Task: estimate the transition-state theory on rev-vdW-DF2//r²SCAN+rVV10 result for Mo(CO)6 adsorbed on a full inhibitor layer of acetylacetone (enol) (bound by Hacac → C5H7O2* + ½ H2; 3.4 per nm²), less one molecule per cell, on clean (100)-oriented TiN surface (at a gas pressure of 10 Pa, in a 1.78 nm² simulation cell) (remark: not checked against measurements; with estimated vibrations).
Answer: log10(equilibrium coverage) of the molecularly adsorbed species at 250 °C, as a fraction of sites and with reactions neglected -10.9

Q: What does rev-vdW-DF2//r²SCAN+rVV10 give for the reaction Si-H* + Ru(PhEt)(Et-chd) → Si-Ru(PhEt)(Et-chd·H)* (Ru(PhEt)(Et-chd) = (1-ethyl-1,4-cyclohexadiene)(ethylbenzene)ruthenium) on alpha-cristobalite SiO2(101) with 4.9 surface Si-H sites/nm² (1.63 nm² surface unit cell) (remark: not checked against measurements)?
A: The annealed-surface reaction energy, separated reactants to adsorbed products is -0.34 eV.

Q: What does transition-state theory on optB88-vdW//r²SCAN+rVV10 give for the reaction Ru(tmm)(CO)3 → Ru(tmm)(CO)2* + CO* (Ru(tmm)(CO)3 = tricarbonyl(trimethylenemethane)ruthenium) at a full inhibitor layer of butylsilane (bound by SiH3(nBu) → SiC4H10* + H2; 6.3 per nm²) on bare Ru(0001) slab (at a gas pressure of 10 Pa, in a 1.57 nm² simulation cell) (remark: not checked against measurements; from a constrained structure, not a true saddle; other bonds change too; the inhibitors move aside, over an unknown barrier; the reference layer relaxed to a lower form; with estimated vibrations)?
A: The Arrhenius activation energy for reaction from the adsorbed state (250 °C) is 7.63 eV, the log10 of the forward rate constant from the adsorbed state (s⁻¹) at 250 °C is -61.1 and the log10 of the reactive sticking coefficient at 250 °C is -75.0.

Task: estimate the transition-state theory on r²SCAN+rVV10 result for the reaction RuO4 → RuO3* + O* at a full inhibitor layer of butanethiol (bound by BuSH → C4H9S* + ½ H2; 6.1 per nm²) on bare Cu(111) slab (at a gas pressure of 10 Pa, in a 1.48 nm² simulation cell) (remark: not checked against measurements; from a constrained structure, not a true saddle; includes a rearrangement of the surface; the adsorbed precursor is ionized, so this holds only at about one per cell; the inhibitors move aside, over an unknown barrier; the top may be a constrained point on the way into the layer; the top of the way in, as none of the reaction's own was located; with estimated vibrations).
Answer: lg(r_net / s⁻¹) per site, competing pathways excluded, T = 350 °C -1.9